Simulation summary

PbTe (P6_3/mmc) by r2SCAN+rVV10 -> density 8.06 g/cm³, energy above competing phases 14 meV/atom, cohesive energy 3.26 eV/atom [measured: PbTe (Fm-3m): cohesive energy 465 kJ/mol (heats of formation); PbTe (rock salt, Fm-3m): density 8.164 g/cm³]
AlPS4 (I-4) by r2SCAN+rVV10 -> density 2.33 g/cm³, energy above competing phases -15 meV/atom, cohesive energy 3.95 eV/atom
LiTc2B2 (P4/mbm) by PBEsol -> density 7.77 g/cm³, states at Fermi level 0.42 per eV per atom
NaSrLaF6 (P3) by r²SCAN -> density 4.75 g/cm³, energy above competing phases -14 meV/atom, cohesive energy 5.43 eV/atom
B6Bi (Pm-3m) by r²SCAN -> density 6.08 g/cm³, energy above competing phases 371 meV/atom, cohesive energy 5.26 eV/atom, states at Fermi level 0.28 per eV per atom
BiRhS (P2_13) by r2SCAN+D4 -> density 9.78 g/cm³, energy above competing phases -75 meV/atom [measured: density 9.88 g/cm³ (pyrite-type derivative, 298 K, X-ray density)]
K3B6O10Br (R3m) by r²SCAN -> density 2.68 g/cm³, energy above competing phases -16 meV/atom, cohesive energy 6.01 eV/atom
Hf4GaAlC2 (P-6m2) by r²SCAN -> density 10.58 g/cm³, energy above competing phases 26 meV/atom, cohesive energy 6.70 eV/atom, states at Fermi level 0.27 per eV per atom